According to PBEsol, IrPtNi2Si4 [Pm] has an energy of formation of -0.66 eV/atom. According to r2SCAN+SOC, RuRhPtAl3 [Amm2] (remark: doubtful: it includes the strain energy of another functional's geometry) has an energy of formation of -1.04 eV/atom. According to r2SCAN, MgScIr2Ga2 [P-3m1] has an energy of formation of -0.68 eV/atom. At the r2SCAN+rVV10 level, Zr2NbCN2 [I4/mmm] shows an energy of formation of -1.57 eV/atom.